Computed values

When gaseous AlBr3(NCMe)⁺ (doublet, cation of: (acetonitrile)tribromoaluminium) is calculated with ωB97X-D3(BJ), the smallest aluminum–bromine internuclear separation (central atom to ligand) is 2.192 angstrom, the longest center-to-ligand Al–Br distance is 2.320 angstrom, the distance between the aluminum and nitrogen atoms is 1.909 angstrom, the smallest bromine–aluminum–bromine angle is 77 °, the largest bromine–aluminum–bromine bond angle is 125 ° and the smallest ∠(Br–Al–N) is 107 °.

We ran PBE0-D3(BJ) on gaseous AlBr3(thf) (thf: tetrahydrofuran) and found that its closest Al-Br separation between the central atom and its ligands is 2.267 angstrom, its longest aluminum-bromine distance from centre to ligand is 2.282 angstrom, its r(Al-O) between the central atom and the ligand is 1.889 angstrom, its q(Al) of the central atom, IAO is 0.82 e and its Bader charge of the central Al atom is 2.39 e.

We ran ωB97X-D3(BJ) on gaseous AlBr3⁺ (doublet, cation of: aluminium tribromide) and found that its smallest aluminum–bromine internuclear separation (central atom to ligand) is 2.154 angstrom, its longest center-to-ligand Al–Br distance is 2.270 angstrom, its smallest bromine–aluminum–bromine angle is 81 ° and its largest bromine–aluminum–bromine bond angle is 139 °.

We ran ωB97X-D3(BJ) on gaseous AlBr3(py)⁺ (doublet, cation of: tribromo(pyridine)aluminium) and found that its smallest aluminum–bromine internuclear separation (central atom to ligand) is 2.203 angstrom, its longest center-to-ligand Al–Br distance is 2.333 angstrom, its distance between the aluminum and nitrogen atoms is 1.916 angstrom, its smallest bromine–aluminum–bromine angle is 76 °, its largest bromine–aluminum–bromine bond angle is 122 ° and its smallest ∠(Br–Al–N) is 109 °.

When gaseous AlBr3(OMe2) (name: tribromo(dimethyl ether)aluminium) is calculated with ωB97X-D3(BJ), the smallest aluminum–bromine internuclear separation (central atom to ligand) is 2.260 angstrom, the longest center-to-ligand Al–Br distance is 2.270 angstrom, the distance between the aluminum and oxygen atoms is 1.914 angstrom, the smallest bromine–aluminum–bromine angle is 115 °, the largest bromine–aluminum–bromine bond angle is 116 ° and the smallest ∠(Br–Al–O) is 100 °.